DFT results

Sb-doped 2H-MoTe2 (P63/mmc) with 2.08% of Te sites substituted (5.4×10²⁰ cm⁻³), ordered uncharged dopants in a bulk layered crystal, r2SCAN+rVV10-optimized lattice of the undoped material, spin-orbit effects ignored by HSE06 on r²SCAN+rVV10 geometries (remark: this method missed its lab check; the mass is rough, as the band is strongly mixed; the sampled k-points may miss some valleys) → optical effective mass of the holes 0.976 m_e, unscreened plasma energy 0.874 eV
crystalline AlSb (F-43m) containing 6.25 Zn_Al impurities per hundred Al sites (1.1×10²¹ cm⁻³), ordered neutral dopants, r2SCAN+rVV10 lattice parameters of the pristine host, spin-orbit coupling neglected by TASK on r²SCAN geometries (remark: the same calculation in HSE06 missed its lab check) → optical effective mass of the holes 0.430 m_e, unscreened plasma energy 1.85 eV
InAlP2:Mg (P-4m2, [Mg] = 6.8×10²⁰ cm⁻³, 6.25% of Al sites), ordered alloy, periodically repeated neutral dopants, lattice constants fixed at the undoped r2SCAN values, no SOC by LAK on r²SCAN geometries (remark: the same calculation in HSE06 missed its lab check) → optical effective mass of the holes 0.724 m_e, unscreened plasma energy 1.14 eV
InAlP2:Mg (P-4m2, [Mg] = 3.4×10²⁰ cm⁻³, 3.12% of Al sites), ordered alloy, periodically repeated neutral dopants, lattice constants fixed at the undoped r2SCAN values, no SOC by LAK on r²SCAN geometries (remark: the same calculation in HSE06 missed its lab check) → optical effective mass of the holes 0.659 m_e, unscreened plasma energy 0.844 eV